DFT results

r²SCAN run on WSi4C5 (space group P3m1) finished: formation energy per atom = -0.1 eV/atom